In the lab, unstrained Ag (Fm-3m) shows a resistivity of 1.6 μΩ cm (bulk) and an electron–phonon coupling constant of 0.13 (recommended thermodynamic lambda). In the lab, unstrained Ag (fcc, Fm-3m) shows a resistivity of 1.6 μΩ cm (293 K).
Task: estimate the r2SCAN result for elemental silver (Ag) (Fm$\bar{3}$m, No. 225) (under biaxial strain of -1.5% in the (001) plane) (remark: doubtful: the k-mesh, or the interpolation on it, may be too coarse).
Answer: phonon-limited basal-plane resistivity at room temperature 1.733 μΩ-cm, ρ$_c$ (phonon-limited, 300 K) 1.759 μΩ-cm, electron-phonon coupling strength λ 0.138 and average distance an electron travels between collisions at room temperature 50.30 nm

Q: What does PBEsol give for D022 NbAl3 (I4/mmm) (remark: doubtful)?
A: The phonon-limited basal-plane resistivity at room temperature is 22.31 μΩ-cm, the ρ$_c$ (phonon-limited, 300 K) is 19.32 μΩ-cm, the electron-phonon coupling strength λ is 0.066 and the average distance an electron travels between collisions at room temperature is 43.74 nm.

When Ni3N (hexagonal, P6322) is measured, the resistivity is 75 μΩ cm.
Q: What does PBEsol give for Ni3N (P6322)?
A: The phonon-limited basal-plane resistivity at room temperature is 40.25 μΩ-cm, the ρ$_c$ (phonon-limited, 300 K) is 15.43 μΩ-cm, the electron-phonon coupling strength λ is 0.247 and the average distance an electron travels between collisions at room temperature is 6.407 nm.

Q: What does r2SCAN give for Nb$_2$TaTi (P4mm, No. 99) (at the lattice parameters of TiTaMo$_2$) (remark: doubtful)?
A: The phonon-limited basal-plane resistivity at room temperature is 35.20 μΩ-cm, the ρ$_c$ (phonon-limited, 300 K) is 52.75 μΩ-cm, the electron-phonon coupling strength λ is 1.834 and the average distance an electron travels between collisions at room temperature is 1.423 nm.

Task: estimate the PBEsol result for Zr2TiC3 (P-3m1).
Answer: phonon-limited basal-plane resistivity at room temperature 17.42 μΩ-cm, ρ$_c$ (phonon-limited, 300 K) 15.32 μΩ-cm, electron-phonon coupling strength λ 0.191 and average distance an electron travels between collisions at room temperature 19.40 nm

In experiments on Mg (P63/mmc), the resistivity is 4.5 μΩ cm (hexagonal, single crystal, in the basal plane, 298 K), the resistivity is 3.94 μΩ cm (single crystal, along c, 300 K) and the electron–phonon coupling constant is 0.29 (hcp, tunnelling, proximity tunnel effect).
Task: estimate the r2SCAN result for hcp Mg (P63/mmc).
Answer: phonon-limited basal-plane resistivity at room temperature 4.324 μΩ-cm, ρ$_c$ (phonon-limited, 300 K) 3.862 μΩ-cm, electron-phonon coupling strength λ 0.229 and average distance an electron travels between collisions at room temperature 26.92 nm

Q: What does r2SCAN give for MoTiN$_2$ (P$\bar{6}$m2, No. 187) (remark: doubtful)?
A: The phonon-limited basal-plane resistivity at room temperature is 33.33 μΩ-cm, the ρ$_c$ (phonon-limited, 300 K) is 96.03 μΩ-cm, the electron-phonon coupling strength λ is 0.174 and the average distance an electron travels between collisions at room temperature is 8.210 nm.

As measured, Ta2Si (I4/mcm) has a resistivity of 124 μΩ cm (C16) and a resistivity of 124 μΩ cm (293 K).
Task: estimate the PBEsol result for Ta2Si (I4/mcm).
Answer: phonon-limited basal-plane resistivity at room temperature 45.10 μΩ-cm, ρ$_c$ (phonon-limited, 300 K) 27.30 μΩ-cm, electron-phonon coupling strength λ 0.370 and average distance an electron travels between collisions at room temperature 5.305 nm